First-principles data

Within HSE06 hybrid DFT, ordered Hf<sub>0.75</sub>Ti<sub>0.25</sub>S<sub>2</sub> (P2/m, #10) is found to have a calculated E<sub>gap</sub> of 1.41 eV. The (110) surface of rock-salt SnSe (Fm-3m) (8.4 Å film) was studied in HSE06 hybrid DFT, where its calculated smallest valence-to-conduction band gap at the same k-point equals 1.344 eV. Measurements on bulk SnSe (Pnma) find a smallest direct gap of 1.3 eV. Zr<sub>2</sub>TiC<sub>3</sub> (Immm, #71) was studied in TPSS (remark: doubtful: it includes the strain energy of another functional's geometry), where its formation energy equals -0.97 eV/atom. The (11-20) surface of CSi3 (R3m) (9.9 Å film) was studied in PET-OMat-S (machine-learned potential), where its γ<sub>surf</sub> equals 0.77 J/m2. Within GGA-PBEsol, PtPdSi<sub>2</sub> (Pmn2<sub>1</sub>, #31) is found to have a DOS near E<sub>F</sub> (about ±0.2 eV) of 0.232 states/eV per atom. An As<sub>S</sub> center (site 1 of 2) in Pt<sub>4</sub>S<sub>2</sub>Se<sub>5</sub>Te (Cm, #8) (dopant: As, 25%) was studied in GGA-PBE (remark: doubtful: the average over energy may be far from the value at the Fermi level itself, and can even change the other way), where its DOS near E<sub>F</sub> (about ±0.4 eV) equals 0.249 states/eV per atom. Within r2SCAN meta-GGA, the (110) surface of Li2PtSb (F-43m) (13.5 Å film) is found to have a DOS near E<sub>F</sub> (about ±0.2 eV) of 0.327 states/eV per atom. θ-Al<sub>2</sub>O<sub>3</sub> (C2/m, #12) was studied in PBE+rVV10L, where its calculated E<sub>gap</sub> equals 4.56 eV. Experimentally, it has a band gap of 7.4 eV (θ). Within GGA-PBEsol, a (110)-oriented PbCl<sub>2</sub> surface (Fm-3m, #225) (film thickness 7.3 Å) is found to have a calculated smallest valence-to-conduction band gap at the same k-point of 3.002 eV. Experimentally, bulk PbCl2 (orthorhombic, Pnma) has a band gap of 4.86 eV (5 K, from n=1 and n=2 excitons, assumed hydrogenic, exciton series). a (110)-oriented AgTaS<sub>3</sub> surface (Cmcm, #63) (film thickness 13.2 Å) was studied in rev-vdW-DF2, where its electron affinity χ equals 5.61 eV. Within r2SCAN+D3(BJ), 3R-NbS<sub>2</sub> is found to have a DOS near E<sub>F</sub> (about ±0.4 eV) of 0.693 states/eV per atom. Within DFT-LDA, a 2D slab of SnSSe (P3m1, #156) (1L) is found to have an effective mass of electrons of 0.32 m_e. Within PW91, a Hf<sub>Zr</sub> center in Sn<sub>2</sub>ZrTiO<sub>6</sub> (R3m, #160) (substituted fraction x = 1/4) is found to have a calculated largest gap near E<sub>F</sub> of 2.121 eV and a calculated gap between the highest occupied and lowest unoccupied levels of 2.121 eV. Within GGA-PBEsol, a (0001)-oriented hcp Ru surface (P6<sub>3</sub>/mmc, #194) (film thickness 8.6 Å) (remark: doubtful: it includes the strain energy of another functional's geometry) is found to have a γ<sub>surf</sub> of 3.09 J/m2. A B<sub>C</sub> center (4-fold site) in WSiC<sub>2</sub> (P6<sub>3</sub>mc, #186) (substituted fraction x = 1/16) was studied in r2SCAN meta-GGA (remark: doubtful: it includes the strain energy of another functional's geometry), where its ΔE<sub>sub</sub> equals 0.50 eV. HfNCl (R-3m) (under +1.6% of biaxial strain in the (0001) plane (on the ordered crystal's own axes)) was studied in DFT-LDA, where its calculated largest gap near E<sub>F</sub> equals 2.077 eV and its calculated gap between the highest occupied and lowest unoccupied levels equals 2.077 eV. As measured, unstrained HfNCl (β, R-3m) has a band gap of 3.5 eV (indirect, approximate).